DFT results

1. LiCdZn7GaSe8S2 (P2/m): r2SCAN+rVV10 crystallographic density D_x 4.95 g/cm3, energy relative to the most stable decomposition products 38 meV atom⁻¹, atomization energy per atom 3.13 eV atom⁻¹
2. TiGeO4 (P3121): HSE magnetic moment per atom 0.0 μ_B/atom